Simulation summary

| crystal | symmetry | system | theory | remark | computed bandgap [eV] | lab value |
|---|---|---|---|---|---|---|
| Hg$_7$S$_3$SeTe$_3$ | R3m, #160 | using the Cd$_7$S$_3$SeTe$_3$ cell parameters | r²SCAN0+SOC | doubtful: the k-mesh, or the interpolation on it, may be too coarse | 0.41 | - |
| CoNi$_5$ | P-62m, #189 | - | hybrid DFT (HSE06) | - | 0.00 | - |
| Ga$_2$Al$_4$P$_3$As$_3$ | P3m1, #156 | - | r²SCANh | - | 2.05 | - |
| rutile hafnia | P4$_2$/mnm, #136 | - | HSEsol | - | 5.48 | HfO2 (phase not stated): band gap = 5.65 eV (300 K) |